compound & space group & case & functional & electron affinity (EA) [eV] \\
\hline
trigonal Si₃GeSn₂ & P3m1 & (11-20)-oriented surface, slab thickness 4.2 Å, H-passivated & GGA-PBE & 3.10 \\